Computed values

1. As in place of one Al atom 4.0 Å below the Al-terminated Al3Ti(110) surface: RPBE on rescaled rev-vdW-DF2 geometries (remark: the same calculation in rev-vdW-DF2 missed its lab check on pure metals) reaction energy of As-for-Al substitution by AsH3 gas, with 3/2 H2(g) and solid Al as by-products -0.63 eV
2. amorphous Ga-Zn oxide (Ga:Zn = 1:2), Zn atom (bonded to 3 O; to 4 O without the defect; 2.80 Å from the defect) at an O vacancy holding two H (charge +2; as one H on metal and a hydroxyl; the missing O was bonded to 1 Ga and 3 Zn; nearest metals Ga at 1.9 Å, Zn at 1.9 Å, Zn at 2.1 Å, Zn at 2.8 Å and Zn at 3.3 Å): r2SCAN (remark: not checked against measurements; a learned potential made the glass; without the cell's charged background, about 0.2 eV higher per unit of positive charge; with the core hole its sign may differ) Zn 1s BE shift (initial state only) vs. mean Zn BE of the defect-free film 0.87 eV, defect-induced initial-state shift in the Zn 1s binding energy of the same atom 0.60 eV
3. Cu3Al [Pmmn], substitutional Al on the Cu sublattice paired with a single Cu vacancy, a < b setting: r2SCAN (remark: not checked against measurements; a lower path may exist) ΔV_m along a 2.4 Å^3, attempt frequency for hops along the a axis (Vineyard theory) 6.3 THz, magnitude of the unstable-mode frequency at the saddle point along the a direction 2.6 THz
4. amorphous InGaZnO_x (In/Ga/Zn molar ratio 4/2/3), O atom (bonded to 3 In and 1 Zn; 3.58 Å from the defect) at interstitial H (charge -1; as a hydroxyl; nearest metals In at 2.6 Å, In at 2.8 Å, Zn at 2.8 Å, In at 2.9 Å and Zn at 3.0 Å): HSE06 on r²SCAN geometries (remark: such values missed their lab check; a learned potential made the glass; it may ionize in a larger cell; metals trap two of the electrons, and in HSE06 such forms are almost never as stable as charge +1) electric quadrupole coupling constant C_Q of the O-17 nucleus 0.98 MHz
5. α-cristobalite SiO2(101) with 4.9 single silanols per nm², C atom (in C5H13O2Si; bonded to 2 H and 2 C) of the adsorbed product of the step O-H* + Si(nPr)(OMe)3 → O-Si(nPr)(OMe)2* + MeOH, coverage 0.61 per nm²: HSE06 ΔSCF on r²SCAN+rVV10 geometries (remark: its lab check passed, but had no case like this; the product may have lower forms) C 1s XPS binding energy referred to the vacuum level of the surface before adsorption and calibrated to a single measured peak 290.58 eV
6. OH⁻-induced Si–N scission of Si(NHSiH3)(OSiH3)(OH)-NHSiH3 (SiON cluster model) in water, 3 extra explicit H2O, [etchant] = 1 M, associative pathway: ωB97M-V/C-PCM//B3LYP-D4 (remark: this method missed its lab check; in ωB97M-V/SMD it lies below a neighboring minimum, so is no barrier from that side) free energy of the third transition state (Si-N bond breaking) with respect to the isolated reactants at 25 °C 27.9 kJ/mol
7. O in place of one Si atom 0.6 Å below the Co/Si-terminated CoSi(100) surface, O relaxes off the site: rev-vdW-DF2 (remark: this method missed its lab check on pure metals; the clean slab may be magnetic) substitution energy of O for Si (O referenced to gas-phase H2O minus H2, Si to solid Si) 1.87 eV
8. gas-phase dissociative electron attachment e⁻ + WOCl4(OMe2) → WOCl3(OMe2)⁻ + Cl: PBE0-D3(BJ)//ωB97X-D3(BJ) (remark: not checked against measurements; a ground state's spin is unsure) thermodynamic threshold energy at 0 K 1.11 eV
9. free pair of neutral indium and lead atoms, sign convention: + for a positive Pb end, state: lowest found: scalar-relativistic r²SCAN dipole moment μ at an interatomic distance of 0.9 Å -6.34 D, dipole moment μ at an interatomic distance of 1 Å -1.26 D, dipole moment μ at an interatomic distance of 1.1 Å -0.05 D, dipole moment μ at an interatomic distance of 1.2 Å -0.16 D, dipole moment μ at an interatomic distance of 1.3 Å 0.18 D, dipole moment μ at an interatomic distance of 1.4 Å 0.13 D
10. one aluminum atom on an unsupported 1T-phase PtSe2 monolayer with one selenium vacancy on the upper side: RPBE on r²SCAN+rVV10 geometries (remark: not checked against measurements; may not be converged; leaving the opening costs more) penetration barrier from above, relative to the landing site 2.18 eV, through-layer migration barrier for an atom landing on the lower face, relative to its landing site 0.11 eV
11. clean Cu(100), ordered monolayer of the thiol C18H38S (R-SH → RS* + ½ H2, R = octadecyl), coverage 4.51 molecules nm⁻², 2 per surface cell: BEEF-vdW on rev-vdW-DF2 geometries (remark: not checked against measurements) work function Φ of the uncoated substrate 4.73 eV
12. bulk solid NiCl2 [R-3m], etch reaction NiCl2(s) + 2 PF3(g) → NiCl2(PF3)2(g): r²SCAN+rVV10 ΔE_overall per atom removed 0.64 eV